First-principles data

| Formula | Space group | Case | Method | Remark | γ_surf [J m⁻²] |
|---|---|---|---|---|---|
| IrRu7O16 | Immm | (010) face | r²SCAN | - | 1.3 |
| Sc3Se4 | Pm-3m | (310) face | r2SCAN+rVV10 | - | 0.8 |
| Gd3NdGe4O14 | R-3m | (11-20) face | r²SCAN | - | 1.1 |
| Sc3AlH | Pm-3m | (111) surface | r²SCAN | - | 1.2 |
| wurtzite-derived zinc silicon nitride | - | (100) face | r²SCAN | - | 2.1 |
| HfTa8MoGa2 | Cccm | (331) surface | r²SCAN | - | 2.3 |
| BiSr3F4 | P4/mmm | (100) face | r²SCAN | - | 0.7 |
| TiGaAcSrO6 | F-43m | (211) face | r²SCAN | - | 1.4 |
| BeZn2Te3 | Imm2 | (010) face | r²SCAN | - | 0.3 |
| Be2Si9S20 | I-42m | (110) face | r²SCAN | - | 0.1 |
| Pt3Fe2 | Fdd2 | (131) face | r²SCAN | - | 1.8 |
| Si16BC14N | Pmm2 | (100) face | r²SCAN | may be polar | 3.1 |
| ZnMgTe2 | Pna21 | (120) face | r²SCAN | - | 0.3 |
| SrCaO4 | C2/m | (100) face | r²SCAN | - | 0.3 |
| CrMoC2 | P-6m2 | (10-10) face, non-spin-polarized | r²SCAN | - | 2.8 |
| FeSeS | Pmn21 | (110) face, non-spin-polarized | r2SCAN+rVV10 | - | 1.1 |